Simulation summary

* ordered Zr0.25Ti0.75O2 [P2], V_O^{0} defect (site 1 of 4), 24-atom simulation cell, with respect to the elemental phases: DFT (r2SCAN) formation enthalpy 6.02 eV
* ordered Sn0.5GeSi1.5N4 [Pm], Bi_Ge defect (site 1 of 2), 1 of 4 replaced: DFT (PBE) (remark: doubtful) cell spin magnetic moment 0.125 Bohr magnetons, highest spin magnetic moment among all atomic sites 0.037 Bohr magnetons